{"formula": "LiCuZrSe3", "sg": "P2_1/m", "xc": "HSE", "calculated band gap [eV]": 0.82}
{"formula": "K2NdIO6", "sg": "Fm-3m", "xc": "HSE", "remark": "4f levels left out", "calculated band gap [eV]": 4.23}